First-principles data

| compound | system | functional | remark | result |
|---|---|---|---|---|
| SiMe3(OMe) adsorbed on α-quartz SiO2(0001) with 9.7 geminal silanols per nm² | coverage 0.70 per nm², intact | r²SCAN+rVV10 | - | q_ads (Bader, net) 0.05 e; VL shift upon adsorption -0.58 eV |
| F2 adsorbed on 4H-SiC(0001) with monolayer H termination of the top Si atoms | coverage 1.02 per nm², intact | r²SCAN+rVV10 | at best metastable, as a reacted form is lower in r2SCAN+rVV10 | q_ads (Bader, net) -0.02 e; VL shift upon adsorption 0.01 eV |
| H2O2 adsorbed on bare rutile-phase TiO2(110) | coverage 0.87 per nm², intact | r²SCAN+rVV10 | - | q_ads (Bader, net) 0.04 e; VL shift upon adsorption -0.41 eV |
| AlH3(N(CH3)3) adsorbed on Al-terminated θ-CuAl2(001) precovered with 21.9 Cu per nm² | 1.46 nm² cell | rev-vdW-DF2 | the surface itself rearranges; the layer rearranges into a lower form than its reference; an adsorbed state may be short-lived; it may split as it lands; the layer has a lower arrangement that the search missed; the layer is metastable | total net Bader charge summed over the adsorbate atoms 0.34 e; ΔΦ (after minus before adsorption) -1.20 eV; ω_max of the adsorbate (harmonic) 3049 cm-1 |
| atomic O adsorbed on GaN(0001), with H on three in four of the top Ga atoms | coverage 0.95 per nm² | r²SCAN+rVV10 | the slab has an unscreened polarization field; at best metastable, as a reacted form is lower in r2SCAN+rVV10; a bond of the surface opens | q_ads (Bader, net) -0.83 e; VL shift upon adsorption 0.12 eV; absolute value of the Hirshfeld magnetic moment on the adsorbate 0.00 μB |
| Ru(10-15) with adsorbed CCCO | - | rev-vdW-DF2 | - | total net Bader charge summed over the adsorbate atoms -0.90 e; ΔWF on adsorption, 1.35 nm² per adsorbate 0.39 eV; ω_max of the adsorbate (harmonic) 1812 cm-1 |
| Mo(H2O)(NH) adsorbate on the mixed molybdenum/nitrogen termination of beta-Mo2N(001) | - | rev-vdW-DF2 | - | total net Bader charge summed over the adsorbate atoms -0.19 e; ΔWF on adsorption, 1.08 nm² per adsorbate -0.44 eV; ω_max of the adsorbate (harmonic) 3530 cm-1 |
| Cp adsorbed on Rh(111) precovered with 3.0 I per nm² | 1.01 nm² cell | rev-vdW-DF2 | - | total net Bader charge summed over the adsorbate atoms -0.17 e; ΔΦ (after minus before adsorption) -0.34 eV; ω_max of the adsorbate (harmonic) 3097 cm-1 |